H2S on the AlN(0001) surface with three F atoms per four top-layer Al, adsorbed as the whole molecule, 1.00 per square nanometre by r2SCAN+rVV10 (remark: the slab has an unscreened polarization field; a bond of the surface opens) -> net Bader charge of the adsorbate 0.07 e, shift in the local vacuum level above the surface upon adsorption 0.43 eV
tBuCOOH adsorbed on Ru(0001), with a quarter layer of O in hcp hollows (2×2), adsorbed as the whole molecule, 0.99 per square nanometre by r2SCAN+rVV10 -> net Bader charge of the adsorbate 0.04 e, adsorbate-induced work-function shift, Δφ -0.94 eV
SbEt3 adsorbed on α-cristobalite SiO2(101) with 4.9 single silanols per nm², adsorbed as the whole molecule, 0.61 per square nanometre by r2SCAN+rVV10 -> net Bader charge of the adsorbate 0.09 e, shift in the local vacuum level above the surface upon adsorption -0.29 eV
SiI2OH on the Ru/Si-terminated CsCl-type RuSi(110) surface by rev-vdW-DF2 -> net Bader charge of the adsorbate 0.10 e, work function change upon adsorption at one adsorbate per 0.97 nm² -0.30 eV, maximum harmonic vibrational wavenumber of the adsorbate 3678 cm^-1
Ta(NtBu)(NEt2)3 adsorbed on bare InP(110), adsorbed as the whole molecule, 0.51 per square nanometre by r2SCAN+rVV10 -> net Bader charge of the adsorbate 0.06 e, shift in the local vacuum level above the surface upon adsorption -1.12 eV
Ru(chd)(CO)2 adsorbed on Al-terminated RuAl(100), chd: 1,3-cyclohexadiene by rev-vdW-DF2 -> net Bader charge of the adsorbate -2.02 e, work function change upon adsorption at one adsorbate per 1.61 nm² 0.41 eV, maximum harmonic vibrational wavenumber of the adsorbate 3063 cm^-1
NH2 adsorbed on Rh(111) precovered with 6.0 N per nm², 1.01 nm² cell by rev-vdW-DF2 (remark: the layer has a lower arrangement that the search missed) -> net Bader charge of the adsorbate -0.16 e, ΔWF on adsorption -0.50 eV, maximum harmonic vibrational wavenumber of the adsorbate 3425 cm^-1
CF2 over fluorinated rutile SnO2(110) bearing F at 4.7 nm⁻² in terminal and 4.7 nm⁻² in bridging sites, adsorbed as the whole molecule, 0.78 per square nanometre by r2SCAN+rVV10 (remark: at best metastable, as a reacted form is lower in r2SCAN+rVV10; a bond of the surface opens) -> net Bader charge of the adsorbate 0.20 e, shift in the local vacuum level above the surface upon adsorption -0.21 eV